First-principles data

| compound | system | theory | remark | log10 uptake rate on Ru(0001) minus log10 uptake rate on HfO2 at 150 °C | log10 uptake rate on Ru(0001) minus log10 uptake rate on HfO2 at 250 °C | log10 uptake rate on Ru(0001) minus log10 uptake rate on HfO2 at 350 °C |
|---|---|---|---|---|---|---|
| bare Ru(0001) surface relative to amorphous HfO2 with 6.7 OH nm⁻² | initial uptake of tetrakis(dimethylamido)hafnium after the inhibitor butanal (100 Pa; a full layer wherever it stays), precursor at 10 Pa | transition-state theory on r2SCAN+rVV10 (no better than guessing on published processes) | this method missed its lab check on sticking probabilities; first steps on ideal surfaces, not a film's selectivity; one patch of a glass that a learned potential made; this approach missed its lab check on selectivity; uptake on HfO2 is rough; uptake on Ru(0001) may be too high | -15.7 | -14.8 | -14.1 |